Computed values

Ni3AgSn2Sb (Cm) by DFT-HSE06 -> density of states within about 0.2 eV of the Fermi level 0.303 states/eV per atom, shear modulus (Hill average) 39.52 GPa, Young's modulus (Hill average) 105.3 GPa, Poisson's ratio (Hill average) 0.333, longitudinal speed of sound in a polycrystal 4.215 km/s, transverse speed of sound in a polycrystal 2.111 km/s
magnesium orthogermanate (I-42d), (001) biaxial strain, ε = -1.5% by rigid-ion Morse (force field) -> energy relative to the unstrained cell 0.681 meV/atom, mean in-plane stress, positive in tension -0.524 GPa
TiTa3B4 (Pmm2), +1.2% strain applied along the [001] axis by DFT-PBEsol -> density of states within about 0.2 eV of the Fermi level 0.243 states/eV per atom, energy relative to the unstrained cell 2.322 meV/atom, uniaxial stress, positive in tension 5.602 GPa
SnBrCl (Cmmm) by HSE06@PBE -> calculated smallest direct gap 2.568 eV
CaTcF6 (Fm-3m) by DFT-r2SCAN -> volume 18.2 Å³ per atom
HfNi7 (P-6m2) by DFT-PBEsol -> bulk modulus 209 GPa
Ti2Ru4Ni2Al3Si (I4mm), (001) biaxial strain, ε = -3% by vdW-DF3-opt1 -> density of states within about 0.4 eV of the Fermi level 0.501 states/eV per atom
Rh2O3(II)-type iron(III) oxide, (100) biaxial strain, ε = -1.5% by DFT-r2SCAN -> lattice constant a 7.589 Å, lattice constant b 5.026 Å, lattice constant c 5.177 Å, density 5.372 g/cm³, mean distance to the nearest neighbour 1.962 Å, shortest distance from Fe to its first shell of neighbours 1.961 Å; vs lab value: unstrained Fe2O3 (hematite, R-3c): density 5.26 g/cm³ (from specific gravity)